Calculated properties

Within PBEsol, In2Rb3I5 in C2/m, No. 12 is found to have a heat of formation of -1.20 eV per atom.
ZnCaO2 in P3121, No. 152 was studied in vdW-DF-cx, where its heat of formation equals -2.44 eV per atom.